First-principles data

Within DFT-PBEsol, Al2GaInN4 (R-3m) ((0001) in-plane biaxial strain of -1%) is found to have a volume of 9.5 Å3/atom. Al2Sr2Si2PN5 (P1) was studied in MACE-MPA-0+D3(BJ) (machine-learned potential), where its volume equals 13.7 Å3/atom.